LAK gives the v$_{Rh}^{0}$ defect (site 3 of 3) in V-Rh compound V$_{3}$Rh$_{5}$ in Amm2, orthorhombic (32-atom cell) a N(E) within ~0.4 eV of E$_{F}$ of 0.987 states/eV per atom. mBJ predicts that the Sb$_{Te}$ defect in Na$_{3}$TeH in P6$_{3}$/mmc, hexagonal (1 in 6) has a net spin magnetic moment per cell of 1 Bohr magnetons and a largest local magnetic moment (spin contribution) of 0.296 Bohr magnetons. HISS predicts that the NaSnF$_{2}$Cl(110) surface in P2$_{1}$/m, monoclinic (10.0 Å film) has a theoretical electronic band gap of 5.1 eV. SOGGA11 gives Cd2Hg4Se5S in P1 an energy of mixing ΔE$_{mix}$ (reference states: CdHg$_{2}$Se$_{3}$ and CdHg$_{2}$S$_{3}$, both in space group Cc) of 2.990 meV/atom. HISS gives a neutral H vacancy in a sheet of H2Cd2O3 (28-atom cell) (remark: doubtful) a theoretical maximum bandgap in the neighbourhood of the Fermi energy of 2.067 eV. r²SCAN gives the (110) surface of Ti-V compound TiV$_{5}$ in C2/m, monoclinic (10.9 Å film) an average distance from each atom to its closest neighbor of 2.418 Å, a film thickness measured between the outermost atomic centers of 9.247 Å and a separation of the closest pair of atoms of 2.305 Å. r2SCAN+D3(BJ) predicts that a nanosheet of AgSCO$_{3}$F$_{3}$ in R$\bar{3}$, rhombohedral (2 layers) has an average distance from each atom to its closest neighbor of 1.517 Å, a distance between the outermost atomic planes of 19.60 Å and an average layer-to-layer distance of 11.04 Å. HISS gives the (001) surface of Sc-Au-Ga compound ScAu$_{8}$Ga$_{2}$ in C2/m, monoclinic (6.5 Å film) a WF of 4.5 eV.